Calculated properties

crystal & case & method & bond order (Wiberg) of the nascent Ga–F bond \\
\hline
second transition state in the aqueous cleavage of the Ga-N bond of Ga(OH)2(H2O)-NHGa(OH)2(H2O) (a cluster model of GaN) by two HF & 3 further explicit waters, etchant at 1 mol/L, its parts already together, a path on which the metal first binds the new group; at this point: Ga-F forms & ωB97M-V/SMD//B3LYP-D4 & 0.12 \\